Q: What does r2SCAN+SOC give for Rb2NaInI2Cl2 (P2/m) (remark: doubtful: the cell and its end members may not have kept one structure)?
A: The mixing enthalpy with respect to P2/m Rb2NaInI4 and P2/m Rb2NaInCl4 is 40.78 meV/atom.

Task: estimate the PBEsol result for InNaRb2ICl3 (Pm, monoclinic) (remark: doubtful: the cell and its end members may not have kept one structure).
Answer: mixing enthalpy with respect to P2/m Rb2NaInI4 and P2/m Rb2NaInCl4 9.687 meV/atom